Task: estimate the r2SCAN+SOC result for ZrHg₂Sb in I-4m2 (-0.8% biaxial strain parallel to (001)).
Answer: electronic density of states near the Fermi level (within about 0.2 eV) 0.487 states/eV per atom and average electron speed at the Fermi level 4.544 10⁵ m/s

Q: What does r²SCAN give for MgCeRu₂P₂ in P-3m1?
A: The electronic density of states near the Fermi level (within about 0.2 eV) is 0.782 states/eV per atom.